[GGA-PBE] delta-TiH2(111) (Fm-3m, cubic), t_film = 12.8 Å: extent of the slab's atomic coordinates along the surface normal = 11.98 Å, minimum distance between any two atoms = 1.893 Å